r2SCAN predicts that titanium silicide (TiSi2) (Cmcm) (C49 phase (a < c < b setting), uniaxial tensile stress along [100], all other stress components relaxed) (remark: past the first instability in r2SCAN) has a length of the most stretched Si–Si bond at 15% tensile strain of 2.654 angstrom, a length of the most stretched Si–Si bond at 17.5% tensile strain of 2.681 angstrom, a length of the most stretched Si–Si bond at 20% tensile strain of 2.708 angstrom and a length of the most stretched Si–Si bond at 22.5% tensile strain of 2.736 angstrom.